{"compound": "CoPtSi4", "space_group": "R-3m", "method": "DFT-PBEsol", "remark": "doubtful: it includes the strain energy of another functional's geometry", "E_form [eV per atom]": -0.55}